Q: What does GGA-PBEsol give for NaNbS₃ [R3c] (remark: without LO-TO splitting)?
A: The highest phonon wavenumber at q = 0 (without LO–TO splitting) is 459 1/cm.

Q: What does GFN1-xTB (tight binding) give for SiSn [R-3m] (+1% biaxial strain in the (11-20) plane) (remark: without LO-TO splitting)?
A: The highest phonon wavenumber at q = 0 (without LO–TO splitting) is 469 1/cm.

Q: What does GGA-PBEsol give for NbWAsP₃ [Cm] (biaxial ε∥ = +2.4%, (001) plane)?
A: The distance from arsenic to the furthest atom in its first coordination sphere is 2.913 angstrom and the εzz (z normal to the (001) plane) is -2.072 %.

Task: estimate the HSEsol result for LaCuZr₂O₆ [P4/mmm].
Answer: calculated minimum direct band gap 2.596 eV

Q: What does GGA-PBEsol give for Sn2ZrTiO6 [P4/mmm]?
A: The heat of formation is -2.31 eV/atom.

Task: estimate the GGA-PBEsol result for tellurium (Te) [Pm3̄m] (biaxial ε∥ = -2.4%, (001) plane) (remark: doubtful).
Answer: D(EF) 0.527 states/eV per atom and ΔE vs. the undeformed cell 15.38 meV/atom

Task: estimate the PET-MAD-S 1.6 (machine-learned potential) result for LiAuCu [Imma] (remark: without LO-TO splitting).
Answer: highest phonon wavenumber at q = 0 (without LO–TO splitting) 311 1/cm

Q: What does SevenNet-l3i5 (machine-learned potential) give for Co3NiSi8 [I4/mmm]?
A: The cell volume per atom is 12.9 Å³/atom.